{"compound": "Al2Ir", "space_group": "No. 123", "system": "Ni-for-Ir substitution, 1 in 8", "method": "r²SCAN", "substitution energy [eV]": 1.07}
{"compound": "inverse perovskite LiBaF3", "system": "Mg-for-Li substitution, 1 in 8", "method": "PBEsol", "substitution energy [eV]": 2.19}
{"compound": "Mg2CdZnS4", "space_group": "No. 160", "system": "Br-for-S substitution (next to 3 Mg and 1 Zn), 1 in 16", "method": "LDA", "remark": "doubtful: it includes the strain energy of another functional's geometry", "substitution energy [eV]": 1.41}
{"compound": "NiAs-type PtBi", "system": "Sb-for-Bi substitution, 1 in 16", "method": "PET-OMat-S (machine-learned potential)", "substitution energy [eV]": -0.30}
{"compound": "LaRu2Al2B", "space_group": "No. 123", "system": "Co-for-Ru substitution, 1 in 8", "method": "PBE", "substitution energy [eV]": 0.59}
{"compound": "ZrGe3O8", "space_group": "Immm", "system": "Nb substituting for Ge (site 2 of 2), 1 in 6", "method": "SevenNet-l3i5+D3(BJ) (machine-learned potential)", "substitution energy [eV]": -2.22}
{"compound": "RbSn2AsBr2", "space_group": "No. 187", "system": "S-for-Br substitution, 1 in 8", "method": "MACE-MPA-0 (machine-learned potential)", "substitution energy [eV]": 0.85}
{"compound": "zinc-blende AlN", "system": "Se-for-N substitution, 1 in 27", "method": "PBE", "remark": "doubtful: it includes the strain energy of another functional's geometry", "substitution energy [eV]": 4.93}
{"compound": "YRu3B2", "space_group": "No. 191", "system": "Hf-for-Y substitution, 1 in 6", "method": "PET-OMat-S (machine-learned potential)", "substitution energy [eV]": 0.11}
{"compound": "SiSn", "space_group": "No. 51", "system": "S-for-Sn substitution, 1 in 16", "method": "PET-OMAD-S (machine-learned potential)", "substitution energy [eV]": -0.74}
{"compound": "Mo3CoB3", "space_group": "No. 63", "system": "Pd-for-Co substitution, 1 in 6", "method": "r²SCAN", "substitution energy [eV]": 1.19}
{"compound": "InGaAlN3", "space_group": "No. 44", "system": "Si-for-In substitution, 1 in 5", "method": "PBE", "remark": "doubtful: it includes the strain energy of another functional's geometry", "substitution energy [eV]": -1.61}
{"compound": "Ga3Al2P5", "space_group": "No. 8", "system": "S-for-P substitution (site 4 of 5), 1 in 15", "method": "PBE+D3(BJ)", "remark": "doubtful: it includes the strain energy of another functional's geometry", "substitution energy [eV]": 0.33}
{"compound": "β-InSe", "space_group": "No. 194", "system": "S-for-Se substitution, 1 in 16", "method": "r²SCAN+D3(BJ)-ATM", "remark": "doubtful: it includes the strain energy of another functional's geometry", "substitution energy [eV]": -0.15}
{"compound": "GeS", "system": "As-for-S substitution in a sheet, 1 in 16", "method": "PBE", "substitution energy [eV]": 1.55}
{"compound": "Ga4PAs3", "space_group": "No. 160", "system": "Ge-for-Ga substitution (site 4 of 4), under -0.5% of biaxial strain in the (0001) plane ({111} on the underlying cubic axes), 1 in 16", "method": "SevenNet-0+D3(BJ) (machine-learned potential)", "substitution energy [eV]": 0.63}